Within r2SCAN+rVV10, BL NbTe4I is found to have a normal stiffness of 40.4 GPa/nm, an interlayer shear force constant per unit area of 10.8 GPa/nm and an interlayer gap between outermost atomic planes of 2.32 Å.

bilayer V2Se was studied in r2SCAN+rVV10, where its normal stiffness equals 82.1 GPa/nm, its interlayer shear force constant per unit area equals 17.9 GPa/nm and its interlayer gap between outermost atomic planes equals 3.04 Å.

Within r2SCAN+rVV10, BL MnCoTe4 is found to have a normal stiffness of 88.1 GPa/nm, an interlayer shear force constant per unit area of 15.7 GPa/nm and an interlayer gap between outermost atomic planes of 2.92 Å.

bilayer InSiTe3 was studied in r2SCAN+rVV10, where its normal stiffness equals 39.6 GPa/nm, its interlayer shear force constant per unit area equals 12.7 GPa/nm and its interlayer gap between outermost atomic planes equals 3.43 Å.

BL Ni2PTe2 was studied in r2SCAN+rVV10, where its normal stiffness equals 46.9 GPa/nm, its interlayer shear force constant per unit area equals 4.27 GPa/nm and its interlayer gap between outermost atomic planes equals 3.56 Å.

bilayer TiSeS was studied in r2SCAN+rVV10, where its normal stiffness equals 67.0 GPa/nm, its interlayer shear force constant per unit area equals 21.0 GPa/nm and its interlayer gap between outermost atomic planes equals 3.03 Å.

bilayer CaCl2(H2O)2 was studied in r2SCAN+rVV10 (remark: this method failed a lab check: normal stiffness), where its normal stiffness equals 94.7 GPa/nm.

bilayer Na2Hf(OH)6 was studied in r2SCAN+rVV10 (remark: this method failed a lab check: normal stiffness), where its normal stiffness equals 150 GPa/nm.

Within r2SCAN+rVV10, BL CoC2N2S2 (remark: this method failed a lab check: normal stiffness) is found to have a normal stiffness of 47.1 GPa/nm.

BL CrPSe3 was studied in r2SCAN+rVV10, where its normal stiffness equals 61.9 GPa/nm, its interlayer shear force constant per unit area equals 6.11 GPa/nm and its interlayer gap between outermost atomic planes equals 3.17 Å.

Within r2SCAN+rVV10, BL WCu2Te4 is found to have a normal stiffness of 56.1 GPa/nm, an interlayer shear force constant per unit area of 23.1 GPa/nm and an interlayer gap between outermost atomic planes of 2.78 Å.

Within r2SCAN+rVV10, BL SnSe2 is found to have a normal stiffness of 42.5 GPa/nm, an interlayer shear force constant per unit area of 15.9 GPa/nm and an interlayer gap between outermost atomic planes of 3.09 Å.

Within r2SCAN+rVV10, bilayer CdI2O6 (remark: this method failed a lab check: normal stiffness) is found to have a normal stiffness of 107 GPa/nm.

BL MnPSe3 was studied in r2SCAN+rVV10, where its normal stiffness equals 45.2 GPa/nm, its interlayer shear force constant per unit area equals 14.0 GPa/nm and its interlayer gap between outermost atomic planes equals 3.31 Å.

Within r2SCAN+rVV10, bilayer La2GeI2 (remark: this method failed a lab check: normal stiffness) is found to have a normal stiffness of 29.2 GPa/nm.

Within r2SCAN+rVV10, BL CoTe2 is found to have a normal stiffness of 108 GPa/nm, an interlayer shear force constant per unit area of 25.0 GPa/nm and an interlayer gap between outermost atomic planes of 2.91 Å.

2L-GaSe (SG 194) was studied in r2SCAN+rVV10, where its normal stiffness equals 43.1 GPa/nm, its interlayer shear force constant per unit area equals 11.3 GPa/nm and its interlayer gap between outermost atomic planes equals 3.32 Å.

BL PdCl2 was studied in r2SCAN+rVV10 (remark: this method failed a lab check: normal stiffness), where its normal stiffness equals 53.5 GPa/nm.

bilayer TaCoTe4 was studied in r2SCAN+rVV10, where its normal stiffness equals 55.2 GPa/nm, its interlayer shear force constant per unit area equals 19.4 GPa/nm and its interlayer gap between outermost atomic planes equals 2.89 Å.

BL InSb2Se4Br was studied in r2SCAN+rVV10 (remark: this method failed a lab check: normal stiffness), where its normal stiffness equals 76.3 GPa/nm.

BL CrSBr was studied in r2SCAN+rVV10 (remark: this method failed a lab check: normal stiffness), where its normal stiffness equals 31.4 GPa/nm.

Within r2SCAN+rVV10, BL GeAs (remark: this method failed a lab check: normal stiffness) is found to have a normal stiffness of 33.9 GPa/nm.

BL Nb3TeCl7 was studied in r2SCAN+rVV10 (remark: this method failed a lab check: normal stiffness), where its normal stiffness equals 54.3 GPa/nm.